Simulation summary

With DFT-r2SCAN, we obtain for CoZr₄P (space group P4/mcc, No. 124) a magnetic moment at the Zr site of 0.04 μB and a magnetic moment at the Co site of -0.28 μB.

With DFT-r2SCAN, we obtain for Ga₅ZnRu₆ (space group Cmmm, No. 65) a net magnetic moment μ of 0.20 μ_B/atom.

Calculations on Pd6Cu5Sb (space group Cmmm) with DFT-r2SCAN yield a reflectivity for light of wavelength 450 nm of 56 %, a reflectivity for light of wavelength 550 nm of 61 %, a reflectivity for light of wavelength 633 nm of 61 % and a reflectivity for light of wavelength 650 nm of 61 %.

With DFT-r2SCAN, we obtain for SnGaAg₂La (space group P4/nmm, No. 129) a Fermi-level DOS including spin-orbit effects of 0.37 per eV per atom.

Calculations on GaAg₂Ba₂ (space group C2/m, No. 12) with DFT-r2SCAN yield an occupation n_4p per Ga atom of 2.9 and an occupied Ga 4p band center relative to the Fermi level of -1.49 eV.

Calculations on Zn₃AuAgCu (space group P2₁/m, No. 11) with DFT-r2SCAN yield an electronic density of states at the Fermi level N(EF) of 0.26 per eV per atom.

With DFT-r2SCAN, we obtain for CuMgY (space group Pnma, No. 62) an electronic density of states at the Fermi level N(EF) of 0.64 per eV per atom.

With DFT-r2SCAN, we obtain for AlV₅ (space group Cmmm, No. 65) a net magnetic moment μ of 0.00 μ_B/atom.

Calculations on Nb₅Ta₂ (space group R3̄m, No. 166) with DFT-r2SCAN yield a maximum ρλ over the transport axes of 5.04 ×10⁻¹⁶ Ω m².

With r2SCAN+U, we obtain for wolframite-type FeVO4 (space group P2/c) (remark: elastically unstable) an elastic stiffness constant C46 of -37.6 GPa.

Calculations on AgCu₂Hf (space group Fm3̄m, No. 225) with DFT-r2SCAN yield a Hf 5d partial density of states at the Fermi level per eV per Hf atom of 1.39, a Cu 3d partial density of states at the Fermi level per eV per Cu atom of 0.14 and an Ag 4d partial density of states at the Fermi level per eV per Ag atom of 0.067.

With DFT-r2SCAN, we obtain for CaMg4In2 (space group P42/mnm) an electronic density of states at the Fermi level N(EF) of 0.38 per eV per atom.

Calculations on La₈AsSe₃S₄ (space group R3̄m, No. 166) with r2SCAN+rVV10 yield an imaginary part of the interband dielectric function at 3 eV of 3.8 and an imaginary part of the interband dielectric function at 5 eV of 5.3.

With DFT-HSE06, we obtain for C₃H₁₀Cl₂N₂ (space group P2₁/c, No. 14) a calculated energy gap of 6.44 eV.

With r2SCAN+rVV10, we obtain for C₁₃H₁₄N₆O₆ (space group P1̄, No. 2) a calculated energy gap of 3.25 eV.

With r2SCAN+rVV10 shifted to the HSE06 gap, we obtain for TaAsO₄ (space group C2/m, No. 12) a direct-transition absorption onset at α = 1 × 10⁴ cm⁻¹ of 4.76 eV, a calculated absorption onset energy minus bandgap of 0.05 eV, a direct-transition absorption onset at α = 10 × 10⁴ cm⁻¹ of 4.92 eV, an α_direct at λ = 589 nm of 0.00 per μm and a maximum theoretical PV efficiency for a 0.5-micrometer-thick absorber (direct absorption only) of 0.0 %.

Calculations on IrInCu₂O₆ (space group C2/c, No. 15) with DFT-r2SCAN yield a Fermi-level DOS including spin-orbit effects of 0.21 per eV per atom.

Calculations on ZnNi2AsO6 (space group P1) with r2SCAN+U yield a G of 74.6 GPa, an elastic modulus (E) of 198 GPa, a Poisson's ratio ν of 0.33, a density of 6.08 g cm⁻³, an incompressibility K of 187 GPa and a universal anisotropy of 0.67.

Calculations on Sn₄IrRhCa₂ (space group Amm2, No. 38) with DFT-r2SCAN yield a formation enthalpy of -0.66 eV/atom.

Calculations on BeYbH₄ (space group C2/c, No. 15) with DFT-r2SCAN yield a maximum ρλ over the transport axes of 264 ×10⁻¹⁶ Ω m².

With r2SCAN+U, we obtain for NpCaRb₂O₄ (space group P2/m, No. 10) a magnitude of the Np spin magnetic moment with spin-orbit coupling of 2.45 μB and a total spin moment (SOC included) of 2.87 μB per formula unit.

With DFT-r2SCAN, we obtain for La2Ir4CuSb3 (space group P-4m2) an elastic stiffness constant C11 of 214 GPa, an elastic stiffness constant C12 of 94.2 GPa, an elastic stiffness constant C13 of 127 GPa, an elastic stiffness constant C33 of 219 GPa, an elastic stiffness constant C44 of 52.8 GPa and an elastic stiffness constant C66 of 46.2 GPa.

With DFT-r2SCAN, we obtain for ZnAuPtHf (space group F4̄3m, No. 216) a Hf–Au nearest-neighbor distance of 2.80 Å, a Hf–Pt nearest-neighbor distance of 2.80 Å and a Pt–Zn nearest-neighbor distance of 2.80 Å.

Calculations on HfTiAs (space group Pnma) with DFT-r2SCAN yield a Hf 5d partial density of states at the Fermi level per eV per Hf atom of 0.54, a Ti 3d partial density of states at the Fermi level per eV per Ti atom of 1.16, an As 4s partial density of states at the Fermi level per eV per As atom of 0.009 and an As 4p partial density of states at the Fermi level per eV per As atom of 0.055.

With r2SCAN shifted to the HSE06 gap, we obtain for Mg₂Te₃O₈ (space group C2/c, No. 15) a direct-transition absorption onset at α = 1 × 10⁴ cm⁻¹ of 4.86 eV, a calculated absorption onset energy minus bandgap of 0.09 eV, a direct-transition absorption onset at α = 10 × 10⁴ cm⁻¹ of 5.13 eV, an α_direct at λ = 589 nm of 0.00 per μm and a maximum theoretical PV efficiency for a 0.5-micrometer-thick absorber (direct absorption only) of 0.0 %.

Calculations on Sr₃Tl₂I₈ (space group C2/m, No. 12) with r2SCAN + spin-orbit coupling yield a SOC-induced valence-band spin splitting of 0.00 meV, an α (VB spin splitting) of 0.00 eV Å, a CB spin splitting of 0.00 meV and a CB spin-splitting coefficient α of 0.00 eV Å.

With DFT-r2SCAN, we obtain for Al₃Ag (space group Pmmn, No. 59) an abs. cross section per particle volume (small sphere in water, 400–700 nm) of 4.8 μm²/μm³ and an abs. cross section per particle volume (small sphere in water, 700–1350 nm) of 1.5 μm²/μm³.

With DFT-r2SCAN, we obtain for SnPd₆Mg (space group P4/mmm, No. 123) an elastic stiffness constant C11 of 238 GPa, an elastic stiffness constant C12 of 87.5 GPa, an elastic stiffness constant C13 of 141 GPa, an elastic stiffness constant C33 of 183 GPa, an elastic stiffness constant C44 of 72.2 GPa and an elastic stiffness constant C66 of 16.0 GPa.

With r2SCAN shifted to the HSE06 gap + spin-orbit coupling, we obtain for Na2PbSnF6 (space group R3) a refractive index in the long-wavelength limit of 1.68, a high-frequency dielectric constant of 2.82, a n(589 nm) of 1.71, a birefringence Δn at long wavelengths of 0.005, a Δn at 589 nm of 0.008 and a νd of 26.

Calculations on Cu₄PtHf (space group F4̄3m, No. 216) with DFT-r2SCAN yield a reflectivity for light of wavelength 450 nm of 56 %, a reflectivity for light of wavelength 550 nm of 53 %, a reflectivity for light of wavelength 633 nm of 40 % and a reflectivity for light of wavelength 650 nm of 38 %.

Calculations on Sn₂RuY₂ (space group Ibam, No. 72) with DFT-r2SCAN yield an unscreened intraband plasma energy of 2.48 eV, a minimum unscreened ħω_p over polarizations of 2.00 eV, a lowest volume plasmon energy Ep of 13.71 eV, a solar absorptance of an opaque sample of 48 %, a daylight transmittance of a 10 nm film of 32 % and a width of the photon-energy range with hyperbolic dispersion of 0.00 eV.

With r2SCAN+U, we obtain for cobalt(III) phosphate (space group C222₁, No. 20) a ⟨μ_spin(Co)⟩ including induced moments of 4 μB.